Calculated properties

Task: estimate the harmonic transition-state theory on RPBE//rev-vdW-DF2 result for O$_{2}$* → 2 O* on C$_{2}$H$_{5}$-precovered Ru(0001) (2.9 C$_{2}$H$_{5}$/nm²) (in-plane cell area 1.02 nm²) (remark: the layer rearranges into a higher form than its reference, and a lower one may exist; the search may have missed a lower arrangement of the layer; any barrier to entering the layer is left out; no saddle, as the path falls straight to the products).
Answer: log10(s$_{r}$) at 300 °C, with s$_{r}$ the reactive sticking coefficient without blocking by the layer 0.0

Q: What does harmonic transition-state theory on optB88-vdW//rev-vdW-DF2 give for the surface reaction HCOOH(ads) → HCO(ads) + OH(ads) on CH$_{2}$CHCH$_{2}$-covered Rh(111) (3.0 CH$_{2}$CHCH$_{2}$ per nm²) (in-plane cell area 1.01 nm²) (remark: the same calculation in rev-vdW-DF2 missed its lab check on clean surfaces' barriers; any barrier to entering the layer is left out)?
A: The log10(s$_{r}$) at 300 °C, with s$_{r}$ the reactive sticking coefficient without blocking by the layer is -1.3.

Task: estimate the harmonic transition-state theory on rev-vdW-DF2 result for the reaction MoCp(CO)2(NO)* → MoCp(CO)2* + NO* on Mo(110) precovered with 1.7 (Cp) per nm² (in-plane cell area 1.75 nm²) (remark: this method missed its lab check on clean surfaces' barriers; the barrier may be too high, as the path starts above the reactants' lowest state; may be too fast, as any rise to the separated fragments isn't counted).
Answer: log10(s$_{r}$) at 300 °C, with s$_{r}$ the reactive sticking coefficient without blocking by the layer 0.0

Q: What does harmonic transition-state theory on optB88-vdW//rev-vdW-DF2 give for the reaction Ir(MeCp)(chd)* → Ir(cyclo[CH2CHCHCHCHCH])(MeCp)* + H* on Ir(111) precovered with 1.2 (MeCp) per nm² (1.61 nm² cell, chd: 1,3-cyclohexadiene) (remark: the same calculation in rev-vdW-DF2 missed its lab check on clean surfaces' barriers; any barrier to entering the layer is left out; may be too fast, as any rise to the separated fragments isn't counted)?
A: The log10(s$_{r}$) at 300 °C, with s$_{r}$ the reactive sticking coefficient without blocking by the layer is -0.5.

Task: estimate the harmonic transition-state theory on RPBE//rev-vdW-DF2 result for the reaction SiH2Cl2* → SiH2Cl* + Cl* on Si-terminated C54-TiSi2(111) precovered with 8.8 Br per nm² (1.36 nm² cell) (remark: the layer has a lower arrangement that the search missed; the surface itself rearranges; counts from the reactant's rearranged layer; the top may be too high, as its layer is in a higher form than the reactant's; the search may have missed a lower arrangement of the layer; may include a further rebuilding of the surface; the layer is metastable; only an estimate, as no saddle converged).
Answer: log10(s$_{r}$) at 300 °C, with s$_{r}$ the reactive sticking coefficient without blocking by the layer -40.6